Simulation summary

When a Ga atom (bonded to 4 O; 2.62 Å from the defect) at interstitial H (charge -1; as a hydroxyl; nearest metals Zn at 2.4 Å, Ga at 2.6 Å, In at 2.6 Å, In at 2.9 Å and Zn at 3.2 Å) in amorphous InGaZnO4 is calculated with r2SCAN meta-GGA (remark: not checked against measurements; a learned potential made the glass; it may ionize in a larger cell; metals trap two of the electrons, and in HSE06 such forms are almost never as stable as charge +1; includes a lasting rearrangement of the glass; without the cell's charged background, about 0.2 eV higher per unit of positive charge; with the core hole its sign may differ), the initial-state Ga 1s core-level binding energy shift relative to the Ga average in the defect-free film is -0.44 eV and the initial-state contribution to the Ga 1s binding energy shift, referenced to the same atom with no defect present is -0.50 eV.